Calculated properties

Crystal & Symmetry & Case & Theory & Remark & Surface energy σ [J m-2] \\
\hline
FeSb2Se4 & R-3m & (10-11) surface & r2SCAN+rVV10 & - & 0.33 \\
GaLa$_{3}$Te$_{2}$ (010) & Fddd, orthorhombic & - & r2SCAN meta-GGA & - & 0.55 \\
Cr3Si-type PtTi$_{3}$ (321) & - & - & r2SCAN meta-GGA & - & 2.22 \\
BaNdCuTe3 & Cmcm & (010) surface & r2SCAN meta-GGA & - & 0.44 \\
TcIn$_{31}$Te$_{16}$Se$_{32}$ (110) & Cm, monoclinic & - & r2SCAN+rVV10 & may be polar & 0.45 \\
Zr3Ni4Ge4 & Immm & (011) surface, no spin & r2SCAN meta-GGA & - & 1.90 \\
Al$_{12}$Sr$_{8}$O$_{24}$TeSe (210) & P$\bar{4}$3m, cubic & - & r2SCAN meta-GGA & - & 1.34 \\
GdNaBr$_{4}$ (100) & P2/c, monoclinic & - & r2SCAN+rVV10 & - & 0.17 \\
CuBe15O16 & Cm & (001) surface & r2SCAN meta-GGA & - & 1.36 \\
Zn$_{3}$SeS$_{2}$ (010) & Cc, monoclinic & - & r2SCAN+rVV10 & - & 0.61 \\
SnGa$_{2}$MgN$_{4}$ (100) & I$\bar{4}$, tetragonal & - & r2SCAN meta-GGA & - & 2.16 \\
Hf$_{3}$GaN$_{2}$ (10$\bar{1}$1) & P6$_{3}$/mmc, hexagonal & - & DFT (PBEsol) & - & 2.00 \\